First-principles data

When NaZn$_{2}$(BO$_{3}$)Cl$_{2}$ [R32, rhombohedral] is calculated with r2SCAN+rVV10, the rigidity modulus is 13 GPa and the E is 34 GPa.

We ran DFT (r2SCAN) on Gd$_{2}$MnAu$_{2}$ [Immm, orthorhombic] and found that its rigidity modulus is 20 GPa and its E is 55 GPa.

When ZrB$_{6}$ [Pm$\bar{3}$m, cubic] (spin-restricted) is calculated with DFT (r2SCAN), the rigidity modulus is 54 GPa and the E is 149 GPa.

We ran DFT (PBE) on Gd$_{2}$BeB$_{7}$ [Pmc2$_{1}$, orthorhombic] and found that its rigidity modulus is 117 GPa and its E is 278 GPa.

We ran r2SCAN+rVV10 on NaPt$_{2}$AlO$_{6}$ [Cmcm, orthorhombic] and found that its rigidity modulus is 38 GPa and its E is 96 GPa.

When Zr$_{3}$Nb$_{6}$Ga [P4/mmm, tetragonal] is calculated with DFT (PBE), the rigidity modulus is 17 GPa and the E is 49 GPa.

When lanthanum vanadate [I4$_{1}$/a, tetragonal] (spin-restricted) is calculated with DFT (r2SCAN), the rigidity modulus is 48 GPa and the E is 129 GPa.

We ran r2SCAN+rVV10 on Tl$_{2}$ZrF$_{6}$ [Fm$\bar{3}$m, cubic] and found that its rigidity modulus is 6 GPa and its E is 16 GPa.

When MgTiTeO$_{6}$ [P4$_{2}$nm, tetragonal] is calculated with DFT (r2SCAN), the rigidity modulus is 102 GPa and the E is 258 GPa.

When VCrBe$_{4}$ [F$\bar{4}$3m, cubic] is calculated with DFT (r2SCAN), the rigidity modulus is 159 GPa and the E is 339 GPa.

When YCuGa [Pnma] is calculated with DFT (r2SCAN), the rigidity modulus is 53 GPa and the E is 133 GPa.

When Sc$_{2}$V$_{3}$C$_{5}$ [C2/m, monoclinic] is calculated with DFT (PBE), the rigidity modulus is 156 GPa and the E is 380 GPa.

When Sm3Ir2Pt2Al4 [Immm] is calculated with DFT (PBE), the rigidity modulus is 29.6 GPa and the E is 82 GPa.

We ran r2SCAN+rVV10 on AgZn$_{2}$InTe$_{4}$ [I$\bar{4}$2m, tetragonal] and found that its rigidity modulus is 18 GPa and its E is 49 GPa.

When Cr$_{6}$CSb$_{2}$N [Fm$\bar{3}$m, cubic] (spin-restricted) is calculated with DFT (PBE), the rigidity modulus is 67 GPa and the E is 182 GPa.

When MgZr$_{3}$Te$_{6}$ [R$\bar{3}$, rhombohedral] is calculated with DFT (r2SCAN), the rigidity modulus is 27.2 GPa and the E is 66 GPa.